DFT results

HSE predicts that Sr12Tl10O17 (P-3m1, trigonal) has a formation energy from the elements of -1.90 eV/atom. r2SCAN+rVV10 gives Ti9CsN12 (C2/m, monoclinic) a ρ of 4.22 g/cm^3, an energy above the lowest-energy combination of other phases of 77 meV/atom, an E_coh of 6.32 eV/atom and a total DOS at the Fermi energy of 0.27 per eV per atom.